Computed values

Crystal  Space group  Case  observed  Functional  Result
W2CaO6  P-31m  -  -  r²SCAN  lattice constant a 5.105 Å; lattice parameter c 5.199 Å; calculated density 7.128 g/cm^3; average nearest-neighbor distance 2.023 Å
ZnHg2Cd3Te6  Cm  (001)-plane biaxial strain: +3%  -  r²SCAN  lattice constant a 20.57 Å; lattice constant b 4.726 Å; lattice parameter c 8.998 Å; calculated density 6.135 g/cm^3; average nearest-neighbor distance 2.801 Å; smallest first-neighbour distance of zinc 2.676 Å
Ti2ZrBa3O9  Amm2  -  -  GGA-PBEsol  lattice constant a 4.064 Å; lattice constant b 5.706 Å; lattice parameter c 17.12 Å; calculated density 6.216 g/cm^3; average nearest-neighbor distance 2.142 Å; smallest first-neighbour distance of titanium 1.930 Å
Sn2Ni2Pd7Sb  P-3m1  under an applied pressure of 12 GPa  -  r²SCAN  lattice constant a 4.348 Å; lattice parameter c 10.69 Å; calculated density 11.59 g/cm^3; average nearest-neighbor distance 2.632 Å
C2Cl16Si6  P-1  -  -  r2SCAN+D3(BJ)  lattice constant a 8.466 Å; lattice constant b 8.904 Å; lattice parameter c 9.052 Å; calculated density 2.150 g/cm^3; average nearest-neighbor distance 1.989 Å; smallest first-neighbour distance of chlorine 2.023 Å
Cu3InSn3Bi  Pmm2  -  -  r²SCAN  lattice constant a 4.410 Å; lattice constant b 8.250 Å; lattice parameter c 5.022 Å; calculated density 7.912 g/cm^3; average nearest-neighbor distance 2.675 Å; smallest first-neighbour distance of copper 2.510 Å
Mg3Zr2TaZn3Sn3  P-1  P-1 order with 67% unlike pairs  -  r²SCAN  lattice constant a 5.950 Å; lattice constant b 5.988 Å; lattice parameter c 7.328 Å; calculated density 7.197 g/cm^3; average nearest-neighbor distance 2.942 Å
NpAsS  P4/nmm  -  a = 3.883, c = 8.344 Å (ZrSiS type)  GGA-PBEsol  lattice constant a 3.797 Å; lattice parameter c 7.933 Å; calculated density 9.989 g/cm^3; average nearest-neighbor distance 2.717 Å; smallest first-neighbour distance of sulfur 2.733 Å; longest S–neighbour distance in the first coordination sphere 2.736 Å
SnZnCu2S3Se  Cc  (001)-plane biaxial strain: +2%  -  r²SCAN  lattice constant a 11.15 Å; lattice constant b 7.968 Å; lattice parameter c 7.643 Å; calculated density 4.759 g/cm^3; average nearest-neighbor distance 2.336 Å; smallest first-neighbour distance of selenium 2.456 Å
Al2TeO6  P-31m  (11-20)-plane biaxial strain: -1.5%  -  HSE  lattice constant a 4.710 Å; lattice parameter c 4.163 Å; calculated density 5.692 g/cm^3; average nearest-neighbor distance 1.868 Å; smallest first-neighbour distance of aluminum 1.861 Å; longest Al–neighbour distance in the first coordination sphere 1.891 Å
CaPdPO6  P312  -  -  r²SCAN  lattice constant a 4.878 Å; lattice parameter c 4.981 Å; calculated density 4.425 g/cm^3; average nearest-neighbor distance 1.803 Å; smallest first-neighbour distance of phosphorus 1.700 Å; longest P–neighbour distance in the first coordination sphere 1.700 Å
CrSnInF6  P3  -  -  rVV10  lattice constant a 5.803 Å; lattice parameter c 4.948 Å; calculated density 4.597 g/cm^3; average nearest-neighbor distance 2.047 Å